First-principles data

At the r²SCAN level, SnAl3Au4Sr2 (P-4m2, No. 115) shows an interband ε2 at 3 eV of 5.3 and an interband ε2 at 5 eV of 5.2.